Calculations on Ra substituting for Rb (5-fold site) in RbSO2H (C2/m) (1 in 8) with hybrid DFT (HSE06) (remark: doubtful: the result may have an error that comes from the set-up or the analysis) yield an average distance from the dopant site to its 5 nearest neighbors of 2.944 angstrom.
With DFT (r2SCAN), we obtain for the point defect Hf_Y (5-fold site) in Y4C5 (Pbam) (1 in 16) (remark: doubtful: the cells may differ in a second way, such as a distortion that only some of them made, so their differences needn't come from the stated change) an average distance from the dopant site to its 5 nearest neighbors of 2.335 angstrom.
Calculations on the point defect S_I in ZnSr2O2I2 (C2/m) (1 in 12) with hybrid DFT (HSE06) (remark: doubtful: the result may have an error that comes from the set-up or the analysis) yield an average distance from the dopant site to its 5 nearest neighbors of 2.948 angstrom.
With DFT (r2SCAN), we obtain for the point defect Pb_Sn in Sn2Li2Se3 (P-1) (1 in 10) an average distance from the dopant site to its 5 nearest neighbors of 3.046 angstrom.
Calculations on the point defect Cd_Bi in NbBiMnO5 (P1) (1 in 4) with hybrid DFT (HSE06) yield an average distance from the dopant site to its 5 nearest neighbors of 2.254 angstrom.
With hybrid DFT (HSE06), we obtain for the point defect Se_O (site 5 of 5) in B-type Y2O3 (1 in 18) an average distance from the dopant site to its 5 nearest neighbors of 2.765 angstrom and a relative change in volume per atom of 5.225 %.
With DFT (r2SCAN), we obtain for P substituting for Se (next to 2 Mn and 3 Ni) in a sheet of MnCoNiSe3 (1 in 18) (remark: doubtful) an average distance from the dopant site to its 5 nearest neighbors of 2.328 angstrom.
With DFT (r2SCAN), we obtain for the point defect Co_Rh in Ga3Rh2Sr2 (C2/m) (1 in 8) an average distance from the dopant site to its 5 nearest neighbors of 2.474 angstrom and a relative change in volume per atom of -0.800 %.